First-principles data

free-standing (001) slab of polar orthorhombic (Pca21) HfO2 with 6 cation layers, polar axis [001], (1×2) surface cell of 52 Å² with 1 × (OH⁻ adsorbed on the P+ surface, H⁺ on the P− surface) by HSE06 on r2SCAN+rVV10 geometries (remark: not checked against measurements; includes the effect of the field from its faces' net charge) => surface excess energy per unit area relative to the parent crystal and gaseous H2O at 0 K, averaged over both sides 1.486 J/m2, energy with respect to the bulk monoclinic (P21/c) phase and isolated H2O at 0 K 477.4 meV per cation